First-principles data

With r2SCAN+rVV10, we obtain for the band of the rock of CH3 bonded to Si (the 3rd highest in wavenumber of 3 such; one mode per cell) at the reacting site before the step O-SiMe3* + [AlMe2(OiPr)]2 → O-Al2Me3(OiPr)2* + SiMe4 (earlier: SiMe3(NMe2) binds at O-H and loses NMe2 as HNMe2) on OH-terminated α-cristobalite SiO2(101) with 4.9 single Si-OH groups per nm² (1.6 nm² cell) (remark: such values missed their lab check in r2SCAN+rVV10; less sure, as it couples to atoms that were held) a harmonic wavenumber of 665 cm-1 and a harmonic wavenumber with deuterium substituted for hydrogen of 501 cm-1.